Computed values

formula, symmetry, case, functional, defect formation energy [eV]
Sn4Ge2SeTe5, P3m1, "neutral Sn vacancy (site 4 of 4), 36-atom cell, from the pure elements", GGA-PBE, 0.86